Simulation summary

| Compound | Method | Remark | Electronic reaction energy ΔEr [eV] | ΔrG at 200 °C, pi = 1 bar for every gas [eV] | ΔrG at 300 °C, pi = 1 bar for every gas [eV] | ΔrG at 400 °C, pi = 1 bar for every gas [eV] |
|---|---|---|---|---|---|---|
| reaction MoOCl3(g) + 3/2 HCHO(g) → Mo(s) + CO2(g) + 1/2 CO(g) + 3 HCl(g) | r2SCAN+rVV10//rev-vdW-DF2 | this method missed its lab check, putting depositions too far uphill | 0.42 | -0.73 | -0.93 | -1.13 |